Relaxed structures from a DFT study of a recoiling N atom in GaN (P63mc); wurtzite structure, bonded to 4 Ga, 192-atom cell at 0 K, 38° from pointing at a bonded neighbour, on a line that passes 0.2 Å from the N atom 3.2 Å ahead

They can include metastable forms, forms that only their symmetry keeps from distorting, and reference structures, such as a clean host or a free molecule. Many lattices were held, and may come from another functional. Learned potentials proposed many of the starting structures, and made any amorphous part.

A supercell after a recoil (96 Ga and 96 N atoms), relaxed in r2SCAN:
192
Lattice="4.7818 8.2823 -10.3832 -4.7818 -8.2823 -10.3832 -4.7818 13.8038 0" pbc="T T T"
N 0.016 1.857 -18.807
N -1.536 4.623 -18.804
N -3.149 7.393 -18.819
N -4.764 10.145 -18.821
N -3.195 12.85 -18.821
Ga -1.577 0.949 -18.164
Ga -3.149 3.711 -18.164
Ga 0.089 3.723 -18.182
Ga -1.568 6.463 -18.172
Ga -3.17 9.233 -18.176
Ga -4.786 11.971 -18.171
Ga -3.219 14.663 -18.168
N -1.575 0.95 -16.211
N -3.166 3.712 -16.21
N 0.008 3.71 -16.211
N -4.755 6.476 -16.224
N -1.576 6.473 -16.217
N -6.361 9.248 -16.216
N -3.173 9.238 -16.218
N 0.017 9.233 -16.212
N -4.774 11.994 -16.213
N -1.579 11.992 -16.216
N -3.185 14.733 -16.214
Ga -1.584 -0.887 -15.575
Ga -3.161 1.875 -15.563
Ga 0.017 1.864 -15.573
Ga -4.757 4.635 -15.574
Ga -1.578 4.633 -15.572
Ga 1.595 4.624 -15.552
Ga -6.346 7.402 -15.592
Ga -3.17 7.399 -15.579
Ga 0.009 7.394 -15.575
Ga -4.767 10.159 -15.579
Ga -1.581 10.155 -15.573
Ga -3.175 12.905 -15.569
N -3.195 -3.636 -13.641
N -4.767 -0.886 -13.608
N -1.583 -0.885 -13.618
N -3.163 1.872 -13.607
N 0.016 1.869 -13.616
N -4.756 4.633 -13.616
N -1.575 4.635 -13.615
N 1.604 4.637 -13.611
N -6.36 7.369 -13.646
N -3.173 7.399 -13.621
N 0.01 7.396 -13.622
N -4.776 10.155 -13.621
N -1.582 10.156 -13.619
N 1.607 10.156 -13.611
N -3.169 12.914 -13.62
N 0.014 12.911 -13.616
N -1.578 15.67 -13.627
Ga -6.39 9.211 -13.067
Ga -3.172 -1.8 -12.991
Ga -4.76 0.956 -12.966
Ga -1.573 0.951 -12.965
Ga -6.347 3.715 -12.958
Ga -3.165 3.714 -12.972
Ga 0.018 3.71 -12.976
Ga -7.953 6.466 -12.968
Ga -4.762 6.473 -12.981
Ga -1.583 6.477 -12.977
Ga 1.598 6.476 -12.969
Ga -3.174 9.24 -12.981
Ga 0.012 9.237 -12.976
Ga -4.766 12.007 -12.99
Ga -1.578 11.995 -12.973
Ga -3.166 14.758 -12.978
Ga 0.016 14.752 -12.977
Ga -1.557 17.526 -13.02
N -6.454 9.154 -11.147
N 0 20.263 -11.05
N -4.784 -4.582 -11.014
N -6.353 -1.815 -11.015
N -3.161 -1.822 -10.998
N -4.758 0.944 -11.01
N -1.576 0.934 -11.008
N -6.355 3.708 -11.007
N -3.171 3.712 -11.017
N 0.01 3.712 -11.02
N -7.975 6.446 -11.022
N -4.77 6.473 -11.021
N -1.591 6.486 -11.02
N 1.593 6.477 -11.017
N 0.005 9.24 -11.023
N 3.194 9.233 -11.015
N -3.197 9.252 -11.017
N -4.751 12.002 -11.047
N -1.576 11.997 -11.02
N 1.609 11.993 -11.016
N -3.168 14.762 -11.026
N 0.016 14.754 -11.021
N -1.582 17.522 -11.049
Ga -3.172 -3.674 -10.505
Ga -4.875 10.121 -10.531
Ga -4.771 -6.432 -10.375
Ga -6.368 -3.652 -10.373
Ga -4.766 -0.891 -10.381
Ga -1.543 -0.915 -10.354
Ga -6.365 1.864 -10.389
Ga -3.164 1.872 -10.378
Ga 0.019 1.869 -10.384
Ga -7.974 4.604 -10.395
Ga -4.766 4.633 -10.372
Ga -1.578 4.643 -10.384
Ga 1.609 4.635 -10.394
Ga -6.38 7.361 -10.385
Ga -3.187 7.414 -10.377
Ga 0.004 7.403 -10.379
Ga 3.198 7.385 -10.392
Ga -1.59 10.162 -10.372
Ga 1.603 10.152 -10.376
Ga -3.164 12.921 -10.381
Ga 0.017 12.914 -10.377
Ga -1.573 15.691 -10.396
Ga 1.61 15.684 -10.398
Ga 0.009 18.433 -10.399
N -5.506 10.051 -8.799
N -4.734 -0.913 -8.423
N -1.547 -0.865 -8.397
N -6.35 1.857 -8.429
N -3.173 1.882 -8.422
N 0.022 1.888 -8.426
N -4.769 4.642 -8.418
N -1.582 4.642 -8.427
N 1.611 4.641 -8.432
N -6.443 7.278 -8.437
N -3.183 7.413 -8.42
N 0.008 7.403 -8.421
N 3.201 7.392 -8.432
N -1.505 10.172 -8.426
N 1.632 10.158 -8.424
N 0.045 12.92 -8.423
N -3.104 13.006 -8.435
N -1.547 15.709 -8.437
Ga -3.129 -1.766 -7.762
Ga -4.758 0.957 -7.781
Ga -1.575 0.991 -7.771
Ga -6.36 3.704 -7.789
Ga -3.175 3.726 -7.783
Ga 0.016 3.727 -7.793
Ga -4.783 6.496 -7.779
Ga -1.586 6.478 -7.783
Ga 1.603 6.484 -7.794
Ga -6.721 9.096 -7.807
Ga 0.049 9.244 -7.772
N -4.507 10.353 -7.809
Ga -1.561 12.009 -7.78
Ga -3.136 14.819 -7.788
Ga 0.033 14.761 -7.799
Ga -1.574 17.533 -7.792
Ga -3.035 9.219 -7.706
Ga -4.676 12.194 -7.661
N -6.438 9.206 -5.878
N -3.162 -1.817 -5.83
N -1.588 0.976 -5.82
N -3.176 3.717 -5.828
N 0.012 3.712 -5.836
N -4.763 6.479 -5.825
N -1.572 6.462 -5.825
N 1.605 6.484 -5.837
N -3.083 9.198 -5.755
N 0.035 9.241 -5.818
N -1.574 12.004 -5.821
N -3.158 14.782 -5.833
N -4.753 12.123 -5.72
Ga -4.762 10.174 -5.45
Ga -3.177 1.883 -5.179
Ga 0.023 1.874 -5.191
Ga -4.769 4.634 -5.19
Ga -1.578 4.627 -5.19
Ga 1.599 4.646 -5.215
Ga -6.369 7.377 -5.196
Ga -3.159 7.38 -5.161
Ga 0.011 7.401 -5.19
Ga -1.55 10.169 -5.152
Ga -1.582 -0.852 -5.147
Ga -3.135 12.957 -5.138
N -4.774 10.147 -3.339
N -1.599 -0.882 -3.207
N 0.016 1.867 -3.232
N -1.581 4.628 -3.23
N -3.169 7.381 -3.213
N -1.562 10.163 -3.205
N -3.157 12.915 -3.199
Ga -1.581 0.953 -2.582
Ga -3.175 3.712 -2.588
Ga 0.01 3.707 -2.612
Ga -1.578 6.47 -2.589
Ga -3.195 9.251 -2.638
Ga -4.772 11.961 -2.643
N -3.177 9.238 -0.661
